rearranged form of fluorinated wurtzite ZnO(10-10), with F, recoil ejection of Zn from the surface, kick along the outward normal to the Zn atom, which has 4 Zn-F and 1 Zn-O bonds to the surface and lies 1.34 Å below the highest atom, 1.34 nm² cell at 0 K by r2SCAN+rVV10 on r2SCAN geometries (remark: not checked against measurements) -> frozen-atom removal energy (to take neutral Zn far away with every atom frozen) 9.13 eV
Si2H6 adsorbed on Si-terminated NbSi2(10-12) precovered with 13.7 Si per nm², 1.53 nm² cell by rev-vdW-DF2 (remark: the layer has a lower arrangement that the search missed) -> net Bader charge on the adsorbate -0.04 e, work function change on adsorption -0.05 eV, highest harmonic wavenumber of the adsorbate 2155 cm-1
alpha-quartz SiO2 [P3221], Cd on Si's site, charge +2, spin 2, about C2 symmetry, nucleus: Cd with 4 O at 2.12 to 2.13 Å, part of the defect, 2.12 Å from the atom with the most spin by HSE06 (remark: a lower, rearranged state exists; the ground state is unsure; the isotropic part lacks core polarization) -> isotropic ¹¹¹Cd hyperfine coupling a 115 MHz, axial ¹¹¹Cd hyperfine coupling b (A∥ = a + 2b) 2.95 MHz
bare Ru(0001) surface, band of the symmetric C-H stretch of CH3 bonded to three Ru (one mode per cell) at the reacting site after the step GaMe3 → GaMe2* + Me*, 1.0 nm² per periodic cell by rev-vdW-DF2 (remark: such values missed their lab check in r2SCAN+rVV10; the product may have lower forms) -> harmonic wavenumber 2692 cm-1
Al(N(CH3)2)3 adsorbed on Al-terminated θ-CuAl2(001) precovered with 8.2 Cl per nm², slab cell with a surface area of 1.83 nm² by r2SCAN+rVV10//rev-vdW-DF2 (remark: a rough estimate, and no saddle; the path's top lies elsewhere) -> energy to press the molecule through the layer, relative to the gas 1.01 eV
a-Ga-Zn-O (cation ratio Ga:Zn = 5:1), O atom (of a hydroxyl; neighbours Ga at 1.83 Å (which has 4 O), Ga at 2.06 Å (5 O); H at 0.973 Å; 0.97 Å from the defect) at interstitial H (charge +1; as a hydroxyl; nearest metals Ga at 2.4 Å, Zn at 2.6 Å, Ga at 2.6 Å, Zn at 3.1 Å and Ga at 3.1 Å) by HSE06 ΔSCF on r2SCAN geometries (remark: a learned potential made the glass; includes a lasting rearrangement of the glass; without the cell's charged background, about 0.2 eV higher per unit of positive charge) -> core-level O 1s binding-energy shift (relative to its element's mean in the defect-free film) 1.46 eV
amorphous Ga-Zn oxide (Ga:Zn = 2:1), O atom (neighbours Ga at 1.83 Å (which has 4 O), Zn at 1.87 Å (3 O), Ga at 1.87 Å (5 O); 2.49 Å from the defect) at interstitial H (charge -1; as H on metal; nearest metals Ga at 1.6 Å, Zn at 1.9 Å, Ga at 3.0 Å, Ga at 3.3 Å and Ga at 3.6 Å) by LAK on r2SCAN geometries (remark: such values missed their lab check; a learned potential made the glass; usually not the lowest form at this charge; includes a lasting rearrangement of the glass) -> quadrupole coupling C_Q of ¹⁷O 3.84 MHz, field-gradient asymmetry η 0.32
tetragonal-phase Hf0.5Zr0.5O2 with space group P42/nmc, epitaxial constraint: polar phase (101), biaxial strain 0%, orientation of lowest energy for this phase, 1 SQS, Hf16Zr16O64 by LDA (remark: the same calculation in r2SCAN+rVV10 missed its lab check) -> energy relative to the polar Pca21 film 40.8 meV per formula unit